Ba1 Mo3 O10 (001) surface [No. 14], outermost layer O, subsurface O and Ba, from the bulk band edges by HSE06 → conduction band minimum below the vacuum level 4.0 eV
BaCl2·H2O [No. 62], N_O by r2SCAN with HSE06 band edges → 0–0 transition energy for electron capture starting from charge state 0 3.62 eV, Franck–Condon relaxation energy on electron trapping by the 0 charge state 1.31 eV, mean phonon energy Eph for capture of an electron by the 0 charge state 49 meV, lower bound on the electron–phonon coupling strength (Huang–Rhys S) for electron capture at defect charge 0 26.5, classical activation energy for non-radiative electron capture by a centre of charge 0 1.02 eV, free-to-bound emission peak (radiative electron capture, initial q = 0) 2.31 eV
PrPdZn [P-62m], dilute Mo solute by r2SCAN (remark: it replaces Pd; with a chemical potential of -1.32 eV for the replaced atom) → ΔH_sol (elemental solute reference) 1.35 eV
S3 Sc2 (010) surface [No. 70], outermost layer S3 Sc2, subsurface S3 Sc2, from the bulk band edges by r2SCAN → conduction band minimum below the vacuum level 4.5 eV
rhombohedral YOF, Y vacancy hopping, triply negative by CCSD(T) embedded in RPA+ (remark: not checked against measurements) → migration barrier for the shortest hop (3.58 Å) 3.42 eV
hexagonal BN, F_i by HSE06 (remark: further charges may be stable) → ε(0/1-) − Ev 0.90 eV, Ec − ε(0/1-) 4.62 eV
β-Si3N4 [P63/m], Si on N's site next to Ti on Si's site by HSE06 (remark: some electrons of Si_N–Ti_Si(-4) may be the host's own; Si_N–Ti_Si(-4) may not be converged) → association energy (positive = bound) for Si_N^{1-} + Ti_Si^{2-} + e⁻ ⇌ (Si_N-Ti_Si)^{4-} -0.08 eV
Ruddlesden–Popper Sr2FeO3F, V_Fe^{0}, Fe-rich by r2SCAN+U → ΔEf 5.6 eV